Simulation summary

When W2Mo2STe7 [Pm] is calculated with HSE06@PBE, the computed band gap is 1.13 eV.
When BaMgS2 [R-3m] is calculated with GW (G0W0 from PBE), the computed band gap is 3.08 eV.